{"compound": "monoclinic TlAuCl3", "space_group": "C2/m", "method": "r2SCAN+rVV10", "occupied Cl 3p band center relative to the valence band maximum [eV]": -2.63}
{"compound": "monoclinic CsInS2", "space_group": "C2/c", "method": "r2SCAN+rVV10", "occupied S 3p band center relative to the valence band maximum [eV]": -1.23}
{"compound": "orthorhombic CaYAgTe2Se", "space_group": "Cmcm", "method": "r2SCAN+rVV10", "occupied Te 5p band center relative to the valence band maximum [eV]": -2.31, "number of 4p electrons per selenium atom in filled states": 5.0, "occupied Se 4p band center relative to the valence band maximum [eV]": -3.08}
{"compound": "monoclinic Cs2Tl3InI6", "space_group": "C2/m", "method": "r2SCAN+rVV10", "occupied In 5s band center relative to the valence band maximum [eV]": -2.73, "number of 5p electrons per indium atom in filled states": 0.9, "number of 5p electrons per iodine atom in filled states": 5.4, "occupied I 5p band center relative to the valence band maximum [eV]": -1.61}
{"compound": "FrGdCdSe3", "space_group": "Cmcm", "method": "r2SCAN+rVV10", "occupied Se 4p band center relative to the valence band maximum [eV]": -1.54}
{"compound": "triclinic ZnGa2Se2S2", "space_group": "P1", "method": "r2SCAN", "occupied Se 4p band center relative to the valence band maximum [eV]": -2.18, "number of 3p electrons per sulfur atom in filled states": 4.7, "occupied S 3p band center relative to the valence band maximum [eV]": -2.62}
{"compound": "Cs2LiInBi2", "space_group": "Ibam", "method": "r2SCAN+rVV10", "occupied Bi 6s band center relative to the valence band maximum [eV]": -10.30, "number of 6p electrons per bismuth atom in filled states": 4.1, "occupied Bi 6p band center relative to the valence band maximum [eV]": -1.49}
{"compound": "Pu2H2Br3Cl", "space_group": "P3m1", "method": "r2SCAN+rVV10", "occupied Br 4p band center relative to the valence band maximum [eV]": -3.48, "number of 3p electrons per chlorine atom in filled states": 5.3, "occupied Cl 3p band center relative to the valence band maximum [eV]": -4.31}